DFT results

| compound | system | theory | remark | result |
|---|---|---|---|---|
| Si(100)-(2×1), with one I on each dimer atom | etch step F(g) → F (on its neighbour Si), with none of the surface's bonds parted (the first reaction of F• near the Si-Si dimer bond of (*Si)2(*SiI)SiI), 1.18 nm² cell | r2SCAN+rVV10 | this method missed its lab check on barriers; a barrierless path may exist; a higher saddle may lie on the way; another bond may react more easily; includes the strain of a crowded layer; its electronic state is in doubt; semilocal DFT tends to lower or remove radicals' barriers; the etchant has already bound at the start; the path was followed in a higher electronic state; the saddle covers only part of the step; the saddle may be that of another motion | reverse barrier 0.42 eV |
| β-Si3N4(0001) with 6.0 NH2 and 6.0 NH per nm² | etch step (*N)2SiF2 + HCl(g) + NH3(g) → (*N)SiClF2 + *NH + NH3(g) (HCl breaking the Si-N back bond, with NH3 as the proton's relay; once the site has reacted with 1 HF; the site also has a dative bond to *NH2), 1.50 nm² cell | HSE06-D3(BJ)//r2SCAN+rVV10 | r2SCAN+rVV10 missed its lab check on barriers; a higher saddle may lie on the way; other bonds change too; the saddle covers only a later part of the step; the saddle covers only part of the step | reverse barrier (from an intermediate) 1.92 eV |
| (101) face of α-cristobalite (SiO2) bearing 4.9 single silanols (≡Si–OH) per square nanometre | reaction O-H* + TiCp(NMe2)3 → O-Ti(C5H5)(NMe2)2* + HNMe2 (first ligand exchange), slab area 1.63 nm² per cell | HSE06-D3(BJ)//r2SCAN+rVV10 with a ωB97M-V cluster correction | r2SCAN+rVV10 missed its lab check on barriers; a barrierless path may exist; a higher saddle may lie on the way; the saddle covers only a later part of the step; the saddle covers only part of the step | reverse barrier (from the adsorbed products) 0.28 eV |
| Ge(001)-(2×1)-Cl surface | reaction Ge2H6(g) + Cl* → GeH3* + GeH3Cl(g) (exchange with a surface group; the two bonds swap partners) at a surface Ge atom, periodic surface cell, 2.56 nm² | ωB97M-V//r2SCAN+rVV10 | not checked against measurements; a higher saddle may lie on the way; the saddle covers only a later part of the step; the saddle covers only part of the step | reverse barrier (from the adsorbed products) 2.51 eV |